PBEsol+D3 predicts that the (100) surface of K4AgCl5 in I4 (19.1 Å film) has an IP of 4.97 eV.
vdW-DF predicts that Hf5Ge3 in P63/mcm has an electronic density of states near the Fermi level (within about 0.4 eV) of 0.496 states/eV per atom.
MS-PBEl gives monoclinic K₂PtSe₂ in C2/m, monoclinic a calculated VBM–CBM gap of 1.20 eV.
PBEsol gives orthorhombic SnCSi₆ in I2₁2₁2₁, orthorhombic an electronic density of states near the Fermi level (within about 0.4 eV) of 0.090 states/eV per atom.
MS2 predicts that Asᵢ⁰ in hexagonal TiNbCAs in P6₃mc, hexagonal (32-site supercell) has an electronic density of states near the Fermi level (within about 0.4 eV) of 0.342 states/eV per atom.
LDA predicts that Pb substituting for Ga (site 2 of 3) in Sc3ZnGa2 in P-3m1 (1 in 12) has an electronic density of states near the Fermi level (within about 0.4 eV) of 0.599 states/eV per atom.
r²SCAN predicts that a (001)-oriented surface of tetragonal Ba₂NiO₄ in I4/mmm, tetragonal (12.9 Å thick) has a ⟨dNN⟩ of 2.138 Å, a film thickness t from the outermost nuclear positions of 10.25 Å and a closest atom–atom distance of 1.869 Å.
r2SCAN+D3(BJ) predicts that monoclinic Cu₄ZnAl in C2/m, monoclinic has a cell volume per atom of 11.9 Å³/atom.